Calculated properties

| Compound | Case | Theory | Remark | Change on doping in the vacuum-level step (polarization's positive face minus polarization's negative face) [eV] |
|---|---|---|---|---|
| free-standing (111) slab of polar orthorhombic (Pca21) ZrO<sub>2</sub> with 6 cation layers | polar axis c, with 1 × (OH⁻ added on the positive face and H⁺ added on the negative face), doped with 1 Al for Zr and 1 interstitial H per 46 Å² cell, dopants in the outermost cation layer at the polarization's negative face | r2SCAN+rVV10 | not checked against measurements; includes a lasting rearrangement of the host; sensitive to the arrangement of H | -0.72 |